Calculations on Cs2H2SeS in Pm, No. 6 with BEEF-vdW yield an energy of mixing from CsHS and CsHSe in the P21/m structure of 2.772 meV/atom.